Calculated properties

GGA-PBE gives the cesium manganese hydride Cs2MnH6 (Fm-3m, cubic) a net magnetization of 0.3 Bohr magnetons per atom. LDA predicts that 2H-vanadium(IV) telluride (P63/mmc, hexagonal) has a net magnetization of 0.3 Bohr magnetons per atom. GGA-PBEsol predicts that a (110) film of CoFe (about 10 Å thick, with Hf for the outermost Fe) has a net magnetization of 1.3 Bohr magnetons per atom. PBE+D2 gives a 2D form of VCrO2Cl2 a net magnetization of 0.8 Bohr magnetons per atom.